formula; space group; system; method; remark; result; experiment
NbAlF3; Pm-3m; -; DFT-LDA; -; electronic density of states near the Fermi level (within about 0.2 eV) 1.141 states/eV per atom; -
Y2O2Te; I4/mmm; -1% biaxial strain in the (110) plane; rSCAN; -; average volume per atom 18.8 Å^3/atom; -
BiNa2O6Ta; R3, No. 146; -; DFT (PBEsol); -; ΔEf -1.94 eV atom⁻¹; -
2H-CSi; -; -; GFN1-xTB (tight binding); -; bulk modulus K 203 GPa; CSi (β (3C), F-43m): bulk modulus = 225 GPa (298 K, from elastic constants)
Ge2O4Sn; C2/m, No. 12; -; DFT (PBEsol); -; average volume per atom 13.9 Å^3/atom; -
La4Ni6Rh2SiGe7; I-42m; -; DFT (PBEsol); without LO-TO splitting; highest optical phonon frequency at Γ 305 cm^-1; -
Sc3Pd2Al3Ga; P-6; -; HSE06 hybrid DFT; -; average volume per atom 17.8 Å^3/atom; -
Co6Ir3Rh; P3m1, No. 156; -; DFT (PBEsol); -; ΔEf 0.07 eV atom⁻¹; -
In3Al2N3P2; Cm; -; PET-OMat-S (machine-learned potential); -; Debye characteristic temperature from elastic data 414.0 K; -
Mg2PbSe4Sn; P2/m, No. 10; -; HSE06 hybrid DFT; -; ΔEf -0.90 eV atom⁻¹; -
Ge3Hf2Zr2; C2/m, No. 12; -; r2SCAN meta-GGA; -; average volume per atom 21.5 Å^3/atom; -
LiNaO4W; I-4, No. 82; -; DFT (PBEsol); doubtful; hole eff. mass (directional harmonic avg.) 6.509 m_e; -
NbSn4Ta; I422, No. 97; +1.5% biaxial strain parallel to (110); HSE12s; -; average volume per atom 22.6 Å^3/atom; -
Ag2LuMg; P4/mmm, No. 123; -; PET-OMat-S (machine-learned potential); -; "VRH shear modulus G 23.10 GPa; Hill-averaged Young's modulus 61.47 GPa; elastic stiffness constant C11 73.48 GPa; elastic stiffness constant C12 48.19 GPa; elastic stiffness constant C13 55.56 GPa; elastic stiffness constant C33 81.85 GPa"; -
H6LiMnNa2; P-3m1, No. 164; -; DFT (PBEsol); -; "density 1.704 g/cm3; mean nearest-neighbour distance 1.833 Å; lattice parameter a 5.111 Å; unit cell dimension c 4.909 Å; average distance from the Mn site to its 6 nearest neighbors 1.645 Å"; -
AlO3Si; P-31m, No. 162; uniaxial strain ε = +2% along [1-100]; r2SCAN meta-GGA; -; average volume per atom 10.9 Å^3/atom; -